{"compound": "Sr2Ca2CoFe3O12", "space_group": "Pm", "method": "r2SCAN+U", "nearest neighbours (Co–O) [Å]": 1.81, "nearest neighbours (Fe–O) [Å]": 1.86, "nearest neighbours (Ca–O) [Å]": 2.34, "nearest neighbours (Sr–O) [Å]": 2.50}
{"compound": "Y₂Fe₃Ru", "space_group": "#194", "method": "r2SCAN", "mean Bader basin volume (Y) [Å³]": 15.1, "mean Bader basin volume (Fe) [Å³]": 16.6, "mean Bader basin volume (Ru) [Å³]": 22.7}
{"compound": "LaNiIn₅", "space_group": "#123", "method": "r2SCAN", "permittivity at 633 nm (ε1)": -8.8, "permittivity at 633 nm (ε2)": 28}
{"compound": "tavorite LiMn(PO₄)(OH)", "method": "r2SCAN+U", "magnetic moment [μB per atom]": 0.0}
{"compound": "AgPdPt2O6", "space_group": "Cmmm", "method": "r2SCAN", "states at the Fermi level [per eV per atom]": 0.25}
{"compound": "Ba3PuTi2O9", "space_group": "P-3m1", "method": "r2SCAN shifted to the HSE06 gap", "onset of direct absorption at 1 per μm [eV]": 3.21, "calculated onset above band gap [eV]": 0.00, "onset of direct absorption at 10 per μm [eV]": 3.62, "direct absorption at 589 nm [per μm]": 0.00, "efficiency of an ideal solar cell 0.5 μm thick by direct absorption [%]": 2.5}
{"compound": "Mo5As4", "space_group": "I4/m", "method": "r2SCAN", "unscreened plasma energy of free electrons [eV]": 3.34, "least unscreened plasma energy over polarisations [eV]": 2.40, "lowest plasmon [eV]": 22.70, "sunlight absorbed by an opaque piece [%]": 47, "daylight through a 10 nm film [%]": 23, "width of hyperbolic range [eV]": 0.00}
{"compound": "LaMgSb₃", "space_group": "#57", "method": "r2SCAN+rVV10", "formation energy [eV per atom]": -0.7}
{"compound": "Hg₂WO₄", "space_group": "#15", "method": "r2SCAN", "elastic constant (C11) [GPa]": 102, "elastic constant (C12) [GPa]": 39.5, "elastic constant (C13) [GPa]": 92.3, "elastic constant (C22) [GPa]": 62.3, "elastic constant (C23) [GPa]": 53.5, "elastic constant (C33) [GPa]": 179}
{"compound": "LiCdNbO₄", "space_group": "#63", "method": "r2SCAN", "electron density of states mass [m_e]": 0.84, "effective density of conduction states at 300 K [per cm³]": 1.9e+19, "distance to the next conduction band [eV]": 0.81, "hole mass [m_e]": 2.0, "hole density of states mass [m_e]": 3.8, "effective density of valence states at 300 K [per cm³]": 1.8e+20}
{"compound": "RbCl₅", "space_group": "#8", "method": "r2SCAN+rVV10", "mean Bader basin volume (Rb) [Å³]": 27.1, "mean Bader basin volume (Cl) [Å³]": 29.5}
{"compound": "Sr₂Zn₃Ge", "space_group": "#69", "method": "r2SCAN", "field gradient Vzz (Ge) [×10²¹ V/m²]": -1.35, "field gradient's asymmetry (Ge)": 0.02, "quadrupole coupling size (Ge) [MHz]": 6.42, "highest NQR line (Ge) [MHz]": 1.07}
{"compound": "Na4CuPoO6", "space_group": "C2/c", "method": "r2SCAN", "energy above hull [meV/atom]": 0.0, "cohesive energy [eV/atom]": 3.67, "density [g/cm³]": 5.16, "formation energy with spin-orbit coupling [eV/atom]": -1.332}
{"compound": "CaBiS₂Cl", "space_group": "#12", "method": "r2SCAN+rVV10", "formation energy [eV per atom]": -1.5}
{"compound": "Ag₃OsCl₂F₆", "space_group": "#12", "method": "r2SCAN", "energy above hull [meV/atom]": 4, "cohesive energy [eV/atom]": 3.50, "density [g/cm³]": 5.44, "formation energy with spin-orbit coupling [eV/atom]": -1.447}
{"compound": "CaPdF₆", "space_group": "#163", "method": "r2SCAN shifted to the HSE06 gap", "refractive index at long wavelengths": 1.65, "electronic permittivity": 2.71, "refractive index at 589 nm": 1.68, "birefringence at long wavelengths": 0.018, "birefringence at 589 nm": 0.019, "Abbe number": 33}
{"compound": "ZnVP₂O₇", "space_group": "#2", "method": "r2SCAN + spin-orbit coupling", "magnetic anisotropy constant [MJ/m³]": 0.018, "magnetic anisotropy energy [meV per magnetic atom]": 0.014, "spin magnetisation [T]": 0.29}
{"compound": "Na₂Pb₃S₄", "space_group": "#12", "method": "r2SCAN+rVV10", "nearest neighbours (Pb–S) [Å]": 2.69, "nearest neighbours (Na–S) [Å]": 2.72}
{"compound": "Sr2AuGe", "space_group": "P21/m", "method": "r2SCAN", "elastic constant (C46) [GPa]": 0.7}
{"compound": "Zr2Ni2Bi", "space_group": "P4/mbm", "method": "r2SCAN", "quadrupole coupling size (Ni) [MHz]": 11.9, "highest NQR line (Ni) [MHz]": 6.32, "field gradient Vzz (Bi) [×10²¹ V/m²]": -16.0, "field gradient's asymmetry (Bi)": 0.00, "quadrupole coupling size (Bi) [MHz]": 164, "highest NQR line (Bi) [MHz]": 27.3}
{"compound": "Hf₃Pd₄Sb₄", "space_group": "#121", "method": "r2SCAN shifted to the HSE06 gap", "refractive index at 589 nm (across c)": 4.88, "refractive index at 589 nm (along c)": 5.19}
{"compound": "K₃Y₂TiS₆", "space_group": "#12", "method": "HSE06", "sizes of the largest moments within atomic spheres (Ti) [μB]": 0.84}
{"compound": "Co4IrGa5", "space_group": "P4/mmm", "method": "r2SCAN", "interband ε2 (3 eV)": 9.8, "interband ε2 (5 eV)": 9.8}
{"compound": "KRuH₂Cl₈", "space_group": "#2", "method": "r2SCAN+rVV10", "energy above hull [meV/atom]": 6, "cohesive energy [eV/atom]": 2.87, "density [g/cm³]": 2.63}
{"compound": "LiNi2P3O10", "space_group": "P21/m", "method": "r2SCAN+U", "shear modulus [GPa]": 62.2, "Young's modulus [GPa]": 159, "Poisson ratio": 0.28, "density [g/cm³]": 3.69, "hydrostatic bulk modulus [GPa]": 117, "universal anisotropy index": 0.62}
{"compound": "Li₂YZrF₈", "space_group": "#82", "method": "r2SCAN", "electron mass (in the ab plane) [m_e]": 20, "electron mass (along c) [m_e]": 42}
{"compound": "Sc3MoAl8", "space_group": "R3m", "method": "r2SCAN", "colour CIELAB (L*)": 80, "colour CIELAB (a*)": 1, "colour CIELAB (b*)": 1, "colour CIELAB (C*)": 1}
{"compound": "Nb₇Au", "space_group": "#123", "method": "r2SCAN", "interband ε2 (3 eV)": 17, "interband ε2 (5 eV)": 14}
{"compound": "LiTi₂O₄", "space_group": "#12", "method": "r2SCAN+U shifted to the HSE06 gap", "calculated onset above band gap [eV]": 0.05, "onset of direct absorption at 10 per μm [eV]": 1.53, "direct absorption at 589 nm [per μm]": 36, "efficiency of an ideal solar cell 0.5 μm thick by direct absorption [%]": 30.3}
{"compound": "HfAu₄", "space_group": "#62", "method": "r2SCAN", "plasma frequency [eV]": 3.72, "rms Fermi velocity [×10⁵ m/s]": 5.45, "resistivity times mean free path [×10⁻¹⁶ Ω m²]": 21.9, "lowest plasma frequency [eV]": 2.81, "highest plasma frequency [eV]": 4.70, "resistivity times mean free path along best axis [×10⁻¹⁶ Ω m²]": 14.6}
{"compound": "Sc₃NbRu₄", "space_group": "#139", "method": "r2SCAN", "nearest neighbours (Nb–Ru) [Å]": 2.72, "nearest neighbours (Sc–Ru) [Å]": 2.72}
{"compound": "Hf₃TaFe₄", "space_group": "#123", "method": "r2SCAN", "elastic constant (C11) [GPa]": 327, "elastic constant (C12) [GPa]": 90.7, "elastic constant (C13) [GPa]": 98.0, "elastic constant (C33) [GPa]": 308, "elastic constant (C44) [GPa]": 63.8, "elastic constant (C66) [GPa]": 65.8}